{"compound": "NpSeO5", "system": "neptunium-site scandium (Sc(Np)) in a sheet, substituted fraction x = 1/4", "method": "SOGGA", "electron affinity (EA) [eV]": 6.58}
{"compound": "ordered Ga0.8Al0.2P0.6As0.4", "space_group": "R3m, rhombohedral", "system": "gallium-site silicon (Si(Ga)) (site 1 of 4), substituted fraction x = 1/16", "method": "r2SCAN+D4", "energy of substitution [eV]": 1.65}
{"compound": "Sc4RhPd2In", "space_group": "R-3m", "system": "Au substituting for Pd, 1 in 8", "method": "HSE06", "remark": "doubtful: it includes the strain energy of another functional's geometry", "energy of substitution [eV]": 0.43}
{"compound": "Cs2InBr5 (cesium indium bromide)", "space_group": "I4mm, tetragonal", "method": "HSE06", "atomic volume [Å3/atom]": 43.7}
{"compound": "SrCu2O3 (strontium copper oxide)", "space_group": "Cmmm, orthorhombic", "system": "copper-site hafnium (Hf(Cu)), substituted fraction x = 1/12", "method": "OFR2", "remark": "doubtful: it includes the strain energy of another functional's geometry", "energy of substitution [eV]": -6.05}
{"compound": "Mg3WRh4", "space_group": "I4/mmm", "system": "neutral Rh vacancy, 32-atom cell, from the pure elements", "method": "GGA-PBEsol", "ΔEf [eV]": 2.16}
{"compound": "Ba2ZnO3 (barium zinc oxide)", "space_group": "C2/c, monoclinic", "method": "MACE-MPA-0+D3(BJ) (machine-learned potential)", "formation energy from the elements [eV/atom]": -2.40}
{"compound": "chalcopyrite ZnSiP2", "space_group": "I-42d", "system": "Pt substituting for Zn, 12.5% Pt", "method": "GGA-PBEsol", "cell length a [angstrom]": 5.346, "c [angstrom]": 10.48, "⟨dNN⟩ (dopant site, 4-fold coordination) [angstrom]": 2.317, "atomic volume change ΔΩ/Ω0 [%]": -0.185}
{"compound": "1T-PtTe2", "system": "platinum-site aluminum (Al(Pt)), substituted fraction x = 1/9", "method": "r²SCAN", "cell length a [angstrom]": 4.022, "c [angstrom]": 5.783, "⟨dNN⟩ (dopant site, 6-fold coordination) [angstrom]": 2.748, "atomic volume change ΔΩ/Ω0 [%]": 3.289}
{"compound": "ordered In0.75Ga0.25Te0.25Se0.75", "space_group": "Cm, monoclinic", "system": "tellurium-site bismuth (Bi(Te)) (next to 3 In), substituted fraction x = 1/6", "method": "rVV10", "energy of substitution [eV]": 1.18}
{"compound": "Ni-Cu-Al compound NiCu4Al2", "space_group": "R3m, rhombohedral", "method": "MACE-MPA-0 (machine-learned potential)", "incompressibility [GPa]": 124}
{"compound": "Al2BAs3 (010)", "space_group": "Imm2, orthorhombic", "system": "11.4 Å thin film", "method": "LDA", "remark": "doubtful: it includes the strain energy of another functional's geometry", "surface formation energy [J m⁻²]": 1.16}